DFT results

crystal  space group  system  method  ΔV/V$_0$ [%]
tetragonal GaB$_2$N$_2$P  I$\bar{4}$m2, #119  at 9 GPa  r2SCAN  -3.790
ScInN2  R-3m  at 10 GPa  r2SCAN  -4.452
Na2TaBiO6  R3  at 2 GPa  r2SCAN  -1.368
tetragonal InGa$_2$P$_2$As  I$\bar{4}$m2, #119  at 1.5 GPa  r2SCAN  -1.887